DFT results

- Al₂CaBa₂As₄ (C2/m): sX-LDA computed electronic band gap 0.56 eV
- AuNb₇ (P4/mmm): AM05 computed electronic band gap 0.00 eV
- PtPd₂MnO₆ (Cmmm), +1.5% biaxial strain in the (001) plane: LDA+U computed electronic band gap 0.00 eV
- SrLaIr2P2 (P-3m1): WC computed electronic band gap 0.00 eV
- fluorite cadmium fluoride, -2.25% uniaxial strain along [111]: HSE computed electronic band gap 5.16 eV; vs lab value: unstrained CdF2 (Fm-3m): band gap = 8.0 eV (approximate)
- Ni4SeO3 (I-42m): AM05 computed electronic band gap 0.00 eV
- tungsten pentafluoride (WF₅) (C2/c), +1.2% biaxial strain in the (001) plane: r2SCAN+rVV10 computed electronic band gap 0.00 eV
- zirconium tetrafluoride (ZrF₄) (Fddd), on the lattice of PtF4: HSEsol+SOC computed electronic band gap 7.72 eV
- chalcopyrite zinc germanium arsenide, -1% uniaxial strain along [100]: r²SCAN computed electronic band gap 0.64 eV; vs lab value: unstrained ZnGeAs2 (chalcopyrite, I-42d): band gap = 1.15 eV (300 K)
- SiGeO₄ (Cc), +1.6% biaxial strain in the (001) plane: PBEsol+D3 computed electronic band gap 4.71 eV
- dimolybdenum nitride (Mo₂N) (R-3m), at 8 GPa: HSE computed electronic band gap 0.00 eV; vs lab value: Mo2N (phase not stated) at ambient pressure: band gap = 0 eV (a metal, no gap)
- Al₈AsN₇ (F-43m): DD-r2SCANH computed electronic band gap 1.61 eV
- InZn₂YMg (F222): rMS-RPBEl computed electronic band gap 0.00 eV
- MnCo2Sn (Fm-3m), +1.5% uniaxial strain along [110]: GGA-PBEsol computed electronic band gap 0.00 eV
- zinc oxide (ZnO) (P3m1), +1.2% biaxial strain in the (0001) plane: GW (G0W0@HSE06) computed electronic band gap 2.94 eV; vs lab value: unstrained ZnO (phase not stated): band gap = 3.4 eV (Zn-excess phosphor)
- GaBa (R-3m): r²SCAN computed electronic band gap 0.00 eV
- MgNa₂Cl₄ (Cmmm): r2SCAN+D4 computed electronic band gap 6.15 eV
- Lu₂OSeF₂ (R-3m): LDA (VWN) computed electronic band gap 2.51 eV
- YAg₅ (P4/mmm), on the lattice of Mg5Y: GGA-PBEsol computed electronic band gap 0.00 eV
- Ga₂In₂BAs₅ (I-4m2), +1.5% uniaxial strain along [110]: HISS computed electronic band gap 0.91 eV
- Zn₈SeTe₇ (P-42m): evGW0@r2SCAN computed electronic band gap 2.55 eV
- hcp Ar (P63/mmc): HSE06+D3 computed electronic band gap 10.20 eV; vs lab value: Ar (solid, Fm-3m): band gap = 14.17 eV (Wannier exciton series limit, exciton absorption spectra)
- cinnabar-type mercury selenide (P3₂21): M08-SO computed electronic band gap 3.01 eV; vs lab value: HgSe (F-43m): band gap = 0.0 eV (zero-gap material)
- Cu₃VY₂ (R-3m): GGA-PBEsol computed electronic band gap 0.00 eV